1. Fe4As2O9 (P21/c, No. 14): PBE+U enthalpy of formation -1.67 eV per atom
2. KPb2 (Fd-3m, No. 227): DFT (r2SCAN) enthalpy of formation -0.24 eV per atom
3. CsKCdSe2 (P-4m2, No. 115): MACE-MPA-0 (machine-learned potential) enthalpy of formation -0.66 eV per atom
4. MgCd2ZnO4 (Cm): MACE-MPA-0+D3(BJ) (machine-learned potential) enthalpy of formation -1.64 eV per atom
5. Au12Sn3Sb (Pmm2, No. 25): DFT (PBEsol) enthalpy of formation -0.05 eV per atom
6. MnFeSb (P-62m): AM05 (remark: doubtful: it includes the strain energy of another functional's geometry) enthalpy of formation 0.26 eV per atom
7. CuZnO2 (P4/nmm): DFT (PBEsol) enthalpy of formation -0.77 eV per atom
8. CaMnSi (P4/nmm, No. 129): DFT (PBEsol) enthalpy of formation -0.38 eV per atom
9. Li2HgBi (F-43m, No. 216): PET-OMat-S (machine-learned potential) enthalpy of formation -0.26 eV per atom
10. AuNiS2 (R-3m, No. 166): PW91 (remark: doubtful: it includes the strain energy of another functional's geometry) enthalpy of formation -0.22 eV per atom
11. TiCoAl2 (I4/mmm, No. 139): DFT (PBE) enthalpy of formation -0.30 eV per atom
12. MgPdGa6 (P4/mmm, No. 123): MACE-MPA-0 (machine-learned potential) enthalpy of formation -0.21 eV per atom
13. Mg2Cd2O3S (P4/mmm, No. 123): DFT (PBEsol) enthalpy of formation -1.46 eV per atom
14. NaAgS (Pnma): SevenNet-0 (machine-learned potential) enthalpy of formation -0.54 eV per atom
15. Si5C3Ge2 (Imm2, No. 44): PET-MAD-S 1.6 (machine-learned potential) enthalpy of formation 0.11 eV per atom
16. FeNiSi2O6 (R-3, No. 148): DFT-LDA (remark: doubtful: it includes the strain energy of another functional's geometry) enthalpy of formation -1.87 eV per atom